First-principles data

MnZr23N12 (space group Pmm2, #25) / r2SCAN / magnetic moment: 0.0 μB per atom
YMnGe (space group Pnma) / r2SCAN / magnetic moment: 0.0 μB per atom